DFT results

Within MACE-MPA-0 (machine-learned potential), hexagonal calcium mercury oxide (CaHgO2) (P6_3/mmc, #194) is found to have an elastic constant C44 of 2.95 GPa and a Poisson's ratio (Hill average) of 0.388. hexagonal CaMg6Sc intermetallic (P-6m2, #187) was studied in DFT (PBEsol), where its lowest optical phonon at the zone centre (negative if imaginary) equals 80.39 cm⁻¹, its resistivity from phonons at 300 K (in the basal plane) equals 18.77 μΩ cm, its resistivity from phonons at 300 K (along c) equals 22.27 μΩ cm, its electron-phonon coupling constant λ equals 0.259 and its electrons' mean free path at 300 K equals 7.962 nm. β-Ge3N4 (P6_3/m, #176) (at 5 GPa) was studied in r²SCANh, where its computed smallest direct gap equals 3.855 eV. rhombohedral zirconium nitride (Zr3N4) (R-3m, #166) (+1.6% biaxial strain in the (0001) plane) was studied in DFT (r2SCAN), where its lowest optical phonon at the zone centre (negative if imaginary) equals 61.94 cm⁻¹. Within PET-MAD-S 1.6 (machine-learned potential), cubic ordered Al0.25Ga0.75Te (Pm-3m, #221) is found to have a formation energy of -0.3 eV/atom. Within PBEsol+U, rutile CrO2 (P42/mnm) (remark: not the ground state) is found to have a magnetic moment of 0.0 μB/atom. In the lab, it shows a saturation moment per atom of 0.67 μB (rutile, magnetization). rhombohedral ordered Ga0.2Al0.8As0.6Sb0.4 (R3m, #160) was studied in DFT (PBEsol), where its hole mass (harmonic mean over directions) equals 0.160 m_e. WC-type ZrTe was studied in AM05, where its formation energy equals -1.0 eV/atom. Within MACE-MPA-0 (machine-learned potential), orthorhombic V6NbMo intermetallic (Amm2, #38) is found to have a shear modulus (Hill average) of 30.38 GPa, a Young's modulus (Hill average) of 86.54 GPa, a Poisson's ratio (Hill average) of 0.424, a longitudinal speed of sound in a polycrystal of 5.673 km/s, a transverse speed of sound in a polycrystal of 2.056 km/s and an elastic Debye temperature of 286.5 K. CsRb2MgBr5 (Immm) (+1.5% biaxial strain in the (100) plane) was studied in DFT (r2SCAN) (remark: without LO-TO splitting), where its highest zone-center phonon equals 242 cm-1. tetragonal Si5C3Ge2 (I-4m2, #119) (-1.6% biaxial strain in the (001) plane) was studied in DFT (PBEsol), where its volume equals 14 Å³/atom. Within vdW-DF2, cubic LaAl3 intermetallic (Pm-3m, #221) is found to have a volume of 24 Å³/atom.